r2SCAN predicts that YFe3Al9 (space group C2/m) has a shear modulus μ of 84.6 GPa, a modulus of elasticity of 203 GPa, a ν of 0.20, a mass per unit volume of 4.24 g/cm3, a bulk modulus B of 111 GPa and an elastic anisotropy index Aᵁ of 0.11.
r2SCAN+rVV10 predicts that triclinic ordered K0.5Li0.5SnCl3 (space group P1) has an electron effective mass at 13° from [110] of 0.61 m0, an electron effective mass at 12° from [1−10] of 0.70 m0 and an electron effective mass at 5° from the normal to the ab plane of 3.6 m0.
r2SCAN gives orthorhombic Ca-Mg-Ag compound Ca3Mg9Ag2 (space group Immm) an unscreened plasma energy of the conduction electrons of 5.17 eV, an unscreened plasma energy (minimum over polarisation directions) of 4.88 eV, a first (lowest) plasmon energy of 10.40 eV, a LSPR quality factor −ε′/ε″ (λ = 633 nm) of 1.9, a solar absorptance of an opaque sample of 18 % and a visible light transmission (VLT) through a 10 nm film of 41 %.
r2SCAN+SOC predicts that monoclinic CdAg2SiTeSe3 (space group Cm) has a valence-band spin splitting of 27 meV, a conduction-electron spin splitting of 0.00 meV and a spin-splitting parameter α of the conduction band of 0.34 eV Å.
r2SCAN predicts that YRu2RhC (space group P4/mmm) has an ε″ (interband, 3 eV) of 19 and an ε″ (interband, 5 eV) of 12.
r2SCAN gives rhombohedral AmCs2Te3O12 (space group R-3m) a convex hull distance ΔE_hull of 0.0 meV per atom, an E_coh per atom of 4.13 eV atom⁻¹, a mass per unit volume of 6.14 g/cm3 and a heat of formation with spin-orbit effects included of -1.657 eV atom⁻¹.
r2SCAN+rVV10 predicts that HgAsP (space group P3m1) has a shortest As–P distance of 2.36 Å and a nearest-neighbour Hg–Hg distance of 3.41 Å.
r2SCAN predicts that Hf6In2Al (space group P-62m) has an ε″ (interband, 3 eV) of 14 and an ε″ (interband, 5 eV) of 8.0.
r2SCAN+rVV10 predicts that tetragonal V2S (vanadium sulfide) (space group P4/nmm) has a reflectivity for light of wavelength 450 nm of 48 %, a reflectivity for light of wavelength 550 nm of 49 %, a reflectivity for light of wavelength 633 nm of 50 % and a reflectivity for light of wavelength 650 nm of 50 %.
r2SCAN+rVV10 gives monoclinic Rb4HgS3 (rubidium mercury sulfide) (space group Cc) a formation enthalpy of -1.06 eV atom⁻¹.
r2SCAN shifted to the HSE06 gap predicts that tetragonal Li7AsN4 (space group P4_2/nmc) has a static index of refraction (electronic only) of 2.03, a high-frequency dielectric constant ε∞ of 4.11, a refractive index n (λ = 589 nm) of 2.08, a birefringence in the long-wavelength limit of 0.026, an optical birefringence at 589 nm of 0.030 and a V-number of 28.
r2SCAN predicts that hexagonal La-Ni-Pd-Sn compound La3Ni2PdSn3 (space group P-62m) has a resistivity–mean free path product along the worst axis of 77.0 ×10⁻¹⁶ Ω m².
r2SCAN+rVV10 predicts that C11H13NO3 (space group P-1) has a number of electrons in occupied 2p states per N atom of 3.8 and a nitrogen 2p band centre (filled states only, valence band top at zero) of -5.65 eV.
r2SCAN gives tetragonal Co-Pt-Ga compound CoPt6Ga (space group P4/mmm) an absolute value of the spin moment μS at the Co site (SOC included) of 2.40 μB.
r2SCAN predicts that orthorhombic Ga2Li2GeS6 (space group Fdd2) has a C11 of 74.3 GPa, a C12 of 20.0 GPa, a C13 of 23.9 GPa, a C22 of 63.4 GPa, a C23 of 17.0 GPa and a C33 of 48.2 GPa.
r2SCAN gives tetragonal Rh4Zn3Sb (rhodium zinc antimonide) (space group I4/mmm) a computed electronic band gap Eg with SOC included of 0.00 eV.
r2SCAN gives monoclinic Re2NaO2F6 (space group C2/m) a density of states at the Fermi energy including spin-orbit interaction of 0.23 per eV per atom.
r2SCAN predicts that rhombohedral ordered Mg2Ge0.5Si0.5 (space group R-3m) has an EFG tensor eigenvalue Vzz for Ge of 0.32 ×10²¹ V/m², an asymmetry parameter of the electric field gradient at Ge of 0.00, a magnitude of the Ge quadrupole coupling constant of 1.52 MHz, a highest zero-field quadrupole resonance frequency of the Ge nuclei of 0.253 MHz, an EFG tensor eigenvalue Vzz for Si of -0.13 ×10²¹ V/m² and an asymmetry parameter of the electric field gradient at Si of 0.00.
r2SCAN+rVV10 predicts that rhombohedral UHTeI (space group R3m) has an EFG tensor eigenvalue Vzz for I of 3.93 ×10²¹ V/m², an asymmetry parameter of the electric field gradient at I of 0.00, a magnitude of the I quadrupole coupling constant of 65.4 MHz and a highest zero-field quadrupole resonance frequency of the I nuclei of 19.6 MHz.
r2SCAN+U gives orthorhombic Li5VO9P2 (space group Ibam) an E_VBM − E_VBM(opposite spin) of 1.99 eV and an energy separation between the spin-up and spin-down conduction band minima of 1.21 eV.
r2SCAN gives orthorhombic LiSr2Si3 (lithium strontium silicide) (space group Fddd) a CIE 1976 lightness of 67, a CIELAB a* of -1, a CIE b* of -3 and a colour coordinate C* (CIELAB) of 4.
r2SCAN predicts that orthorhombic Yb-Ir-Ga compound Yb3Ir3Ga8 (space group Immm) has an average partial charge on ytterbium by Bader partitioning of 1.45 e, an average partial charge on iridium by Bader partitioning of -1.21 e and an average partial charge on gallium by Bader partitioning of -0.09 e.
r2SCAN predicts that orthorhombic Sr3As4S9 (space group Pna2_1) has an average volume of strontium atoms by Bader partitioning of 18.9 Å³, an average volume of arsenic atoms by Bader partitioning of 19.2 Å³ and an average volume of sulfur atoms by Bader partitioning of 29.0 Å³.
r2SCAN gives tetragonal ordered ScAs0.2P0.8 (space group I4/m) a C11 of 209 GPa, a C12 of 52.1 GPa, a C13 of 39.0 GPa, a C33 of 223 GPa, a C44 of 54.7 GPa and a C66 of 67.9 GPa.